[DFT (PBEsol)] orthorhombic AlCuAg (space group Imm2): density of states within about 0.2 eV of the Fermi level = 0.233 states/eV per atom, mean Fermi velocity = 10.88 10⁵ m/s
[rSCAN] SnTaS3Se, 2D slab, +2% biaxial strain in its plane: density of states within about 0.2 eV of the Fermi level = 0.335 states/eV per atom
[MS2] cubic MnTlCs2H6 (space group Fm-3m): density of states within about 0.2 eV of the Fermi level = 0.128 states/eV per atom, spin polarisation near the Fermi level = 98.67 %, largest spin moment on one atom = 3.397 μB
[rev-vdW-DF2] Co3Pd2Ge2Si3 (space group Cmmm), at 2 GPa: density of states within about 0.2 eV of the Fermi level = 0.519 states/eV per atom
[revPBE] orthorhombic NiPd2Co (space group Cmmm): density of states within about 0.2 eV of the Fermi level = 1.422 states/eV per atom, mean Fermi velocity = 2.460 10⁵ m/s, spin polarisation near the Fermi level = -77.11 %, largest spin moment on one atom = 2.032 μB
[DFT-LDA] tetragonal Os2YSi2 (space group I4/mmm): density of states within about 0.2 eV of the Fermi level = 0.585 states/eV per atom
[WC] MoP (space group P-6m2), -1.2% biaxial strain in the (0001) plane: density of states within about 0.2 eV of the Fermi level = 0.363 states/eV per atom, mean Fermi velocity = 6.580 10⁵ m/s
[AM05] cubic Cu2Na (space group Fd-3m): density of states within about 0.2 eV of the Fermi level = 0.277 states/eV per atom, shear modulus (Hill average) = 36.74 GPa, Young's modulus (Hill average) = 93.14 GPa, elastic constant C11 = 109.9 GPa, elastic constant C12 = 45.19 GPa, elastic constant C44 = 40.01 GPa
[rSCAN] tetragonal NbHfCN (space group P4/mmm): density of states within about 0.2 eV of the Fermi level = 0.359 states/eV per atom, mean Fermi velocity = 7.850 10⁵ m/s
[AM05] orthorhombic lithium monosilicide (space group Immm): density of states within about 0.2 eV of the Fermi level = 0.188 states/eV per atom, mean Fermi velocity = 6.532 10⁵ m/s
[rev-vdW-DF2] HfMoN2 (space group P-6m2), at 5 GPa: density of states within about 0.2 eV of the Fermi level = 0.304 states/eV per atom, mean Fermi velocity = 2.403 10⁵ m/s
[DFT (PBEsol)] tetragonal PtNiCoFe (space group P4/mmm): density of states within about 0.2 eV of the Fermi level = 0.827 states/eV per atom, spin polarisation near the Fermi level = -58.53 %, largest spin moment on one atom = 2.830 μB
[WC] HfGe (space group P-3m1): density of states within about 0.2 eV of the Fermi level = 0.590 states/eV per atom, mean Fermi velocity = 4.270 10⁵ m/s
[rev-vdW-DF2] orthorhombic selenium (space group Pbam) (remark: doubtful): density of states within about 0.2 eV of the Fermi level = 0.556 states/eV per atom, mean Fermi velocity = 9.413 10⁵ m/s, energy relative to the C2/m structure = 2.07 meV/atom
[DFT (PBE)] monoclinic IrRuPt2Si4 (space group Pm), at 12 GPa: density of states within about 0.2 eV of the Fermi level = 0.208 states/eV per atom, spin polarisation near the Fermi level = 9.20 %, largest spin moment on one atom = 0.187 μB
[DFT (PBEsol)] tetragonal NbZrCN (space group P4/mmm): density of states within about 0.2 eV of the Fermi level = 0.358 states/eV per atom, mean Fermi velocity = 7.888 10⁵ m/s
[DFT (PBEsol)] tetragonal AlTiLu2O6 (space group I4/m): density of states within about 0.2 eV of the Fermi level = 0.514 states/eV per atom, spin polarisation near the Fermi level = 90.88 %, largest spin moment on one atom = 0.603 μB
[DFT (PBEsol)] hexagonal nickel antimonide (space group P6_3/mmc), started as wurtzite: density of states within about 0.2 eV of the Fermi level = 0.699 states/eV per atom, mean Fermi velocity = 5.564 10⁵ m/s, energy relative to the P63/mmc structure = 375.0 meV/atom
[r2SCAN meta-GGA] RuCo5 (space group C2/m), -3% biaxial strain in the (100) plane: density of states within about 0.2 eV of the Fermi level = 0.844 states/eV per atom, spin polarisation near the Fermi level = -56.42 %, largest spin moment on one atom = 1.892 μB
[revPBE] tetragonal RuTiSr2O6 (space group P4/mmm): density of states within about 0.2 eV of the Fermi level = 0.336 states/eV per atom
[DFT (PBE)] PdAg4Cd2In (space group R-3m), at 6 GPa: density of states within about 0.2 eV of the Fermi level = 0.274 states/eV per atom
[optB88-vdW] cubic GeSn7 (space group P-43m): density of states within about 0.2 eV of the Fermi level = 0.103 states/eV per atom
[DFT (PBEsol)] tetragonal TiZrSe4 (space group P-4m2): density of states within about 0.2 eV of the Fermi level = 0.131 states/eV per atom
[DFT-LDA] cubic ruthenium metal (space group Im-3m): density of states within about 0.2 eV of the Fermi level = 1.891 states/eV per atom, mean Fermi velocity = 3.825 10⁵ m/s
[DFT (PBE)] MgSi2 (space group R-3m): density of states within about 0.2 eV of the Fermi level = 0.268 states/eV per atom, mean Fermi velocity = 7.838 10⁵ m/s
[PBE+U] trigonal AgCu2F3 (space group P-3m1) (remark: doubtful): density of states within about 0.2 eV of the Fermi level = 0.438 states/eV per atom, spin polarisation near the Fermi level = -81.94 %
[SCAN] trigonal MoNbSnSe6 (space group P3m1), at 2 GPa: density of states within about 0.2 eV of the Fermi level = 0.379 states/eV per atom
[vdW-DF] rhombohedral SnSi4C2Ge3 (space group R3m): density of states within about 0.2 eV of the Fermi level = 0.240 states/eV per atom
[r2SCAN meta-GGA] alpha-tungsten semicarbide (space group P-3m1): density of states within about 0.2 eV of the Fermi level = 0.450 states/eV per atom, mean Fermi velocity = 7.127 10⁵ m/s, energy relative to the P-31m structure = 55.50 meV/atom
[rSCAN] tetragonal TaLi2Te2 (space group P-4m2), on the lattice of Li2VTe2: density of states within about 0.2 eV of the Fermi level = 1.122 states/eV per atom
[DFT (PBE)] monoclinic NiCo2FeB4 (space group Pm), -1% uniaxial strain along [010] (remark: doubtful): density of states within about 0.2 eV of the Fermi level = 0.279 states/eV per atom
[DFT (PBE)] rhombohedral AlFeLa2O6 (space group R-3): density of states within about 0.2 eV of the Fermi level = 0.714 states/eV per atom, spin polarisation near the Fermi level = -32.29 %, largest spin moment on one atom = 2.209 μB